DFT results

Task: estimate the rVV10 result for C<sub>9</sub>H<sub>5</sub>N (P-1) (P = 2 GPa).
Answer: lowest ω<sub>opt</sub>(Γ) (< 0 if imaginary) 40.58 cm⁻¹

Q: What does HSE06+D3(BJ) give for C<sub>4</sub>H<sub>12</sub>Br<sub>6</sub>O<sub>4</sub>Ta<sub>2</sub> (P-1)?
A: The lowest ω<sub>opt</sub>(Γ) (< 0 if imaginary) is 27.92 cm⁻¹.

Task: estimate the CHGNet 0.3.0 (machine-learned potential) result for Ca<sub>6</sub>TaSO<sub>7</sub> (F-43m).
Answer: lowest ω<sub>opt</sub>(Γ) (< 0 if imaginary) -57.99 cm⁻¹

Q: What does PET-OMAD-S (machine-learned potential) give for Ag<sub>2</sub>ZrSSe<sub>2</sub> (Cmc2<sub>1</sub>)?
A: The lowest ω<sub>opt</sub>(Γ) (< 0 if imaginary) is 33.05 cm⁻¹.

Q: What does MACE-MPA-0 (machine-learned potential) give for Ti3Au (Pm-3m) (on the lattice of Ti3Cu)?
A: The lowest ω<sub>opt</sub>(Γ) (< 0 if imaginary) is 143.2 cm⁻¹.

Task: estimate the Stillinger-Weber (force field) result for HgCd<sub>3</sub>Se<sub>2</sub>Te<sub>2</sub> (R3m).
Answer: lowest ω<sub>opt</sub>(Γ) (< 0 if imaginary) 34.50 cm⁻¹

Q: What does r²SCAN+rVV10 give for HgClI (P2<sub>1</sub>/m)?
A: The lowest ω<sub>opt</sub>(Γ) (< 0 if imaginary) is 28.69 cm⁻¹.

Q: What does HSE06+D3 give for XeF2 (I4/mmm)?
A: The lowest ω<sub>opt</sub>(Γ) (< 0 if imaginary) is 101.3 cm⁻¹.

Q: What does MACE-MPA-0 (machine-learned potential) give for Nb<sub>3</sub>Hf<sub>2</sub>Ta<sub>3</sub>C<sub>8</sub> (P2/m)?
A: The lowest ω<sub>opt</sub>(Γ) (< 0 if imaginary) is 89.50 cm⁻¹.

Task: estimate the DFT (PBEsol) result for InAg<sub>6</sub>Al (P4/mmm).
Answer: lowest ω<sub>opt</sub>(Γ) (< 0 if imaginary) 72.50 cm⁻¹

Q: What does EAM (force field) give for CoNi12Au3 (P4/mmm)?
A: The lowest ω<sub>opt</sub>(Γ) (< 0 if imaginary) is 56.91 cm⁻¹.

Task: estimate the rVV10 result for C<sub>12</sub>H<sub>9</sub>NOS<sub>2</sub> (P2<sub>1</sub>/c) (P = 2 GPa) (remark: doubtful: the cell isn't fully relaxed).
Answer: lowest ω<sub>opt</sub>(Γ) (< 0 if imaginary) 18.16 cm⁻¹

Q: What does DFT (PBEsol) give for Ag<sub>2</sub>B<sub>2</sub>S<sub>2</sub>TeSe (C2)?
A: The lowest ω<sub>opt</sub>(Γ) (< 0 if imaginary) is 48.92 cm⁻¹, the average high-frequency dielectric constant is 10.21 and the long-wavelength refractive index n<sub>∞</sub> averaged over polarisation directions is 3.195.

Task: estimate the PET-OMat-S (machine-learned potential) result for GeNiSi (Pnma).
Answer: lowest ω<sub>opt</sub>(Γ) (< 0 if imaginary) 79.32 cm⁻¹

Task: estimate the DFT (r2SCAN) result for Gd2Zn2In (P4/mbm).
Answer: lowest ω<sub>opt</sub>(Γ) (< 0 if imaginary) 57.47 cm⁻¹

Q: What does SOGGA give for SrCu<sub>2</sub>SiTe<sub>4</sub> (I222)?
A: The lowest ω<sub>opt</sub>(Γ) (< 0 if imaginary) is -59.58 cm⁻¹.

Task: estimate the DFT (PBEsol) result for WNi<sub>2</sub> (C2/m).
Answer: lowest ω<sub>opt</sub>(Γ) (< 0 if imaginary) 136.5 cm⁻¹

Q: What does DFT (PBEsol) give for orthorhombic KCNS ([100] axis strained uniaxially by +1%)?
A: The lowest ω<sub>opt</sub>(Γ) (< 0 if imaginary) is 63.40 cm⁻¹, the average high-frequency dielectric constant is 2.950 and the long-wavelength refractive index n<sub>∞</sub> averaged over polarisation directions is 1.718.
In experiments on unstrained KCNS (Pbcm), the refractive index is 1.66 (at 589 nm).

Q: What does DFT (PBEsol) give for Hf<sub>3</sub>Pt<sub>2</sub>NiSi<sub>3</sub> (P3m1)?
A: The lowest ω<sub>opt</sub>(Γ) (< 0 if imaginary) is 67.55 cm⁻¹, the average high-frequency dielectric constant is 16.88 and the long-wavelength refractive index n<sub>∞</sub> averaged over polarisation directions is 4.109.

Task: estimate the hybrid DFT (HSE06) result for CoAgBi<sub>6</sub> (R-3).
Answer: lowest ω<sub>opt</sub>(Γ) (< 0 if imaginary) 31.54 cm⁻¹

Task: estimate the PET-OMat-S (machine-learned potential) result for Sn4PbSe5 (I4/m).
Answer: lowest ω<sub>opt</sub>(Γ) (< 0 if imaginary) -39.10 cm⁻¹

Q: What does SevenNet-l3i5 (machine-learned potential) give for ScMnGe (Pnma) (remark: not the ground state)?
A: The lowest ω<sub>opt</sub>(Γ) (< 0 if imaginary) is 70.20 cm⁻¹.

Q: What does r²SCAN+D3(BJ) give for C<sub>23</sub>H<sub>11</sub>F<sub>5</sub>Te<sub>2</sub>S<sub>2</sub> (P-1)?
A: The lowest ω<sub>opt</sub>(Γ) (< 0 if imaginary) is 29.39 cm⁻¹.

Task: estimate the DFT (PBEsol) result for Ga5PAs3Sb (Imm2).
Answer: lowest ω<sub>opt</sub>(Γ) (< 0 if imaginary) 49.26 cm⁻¹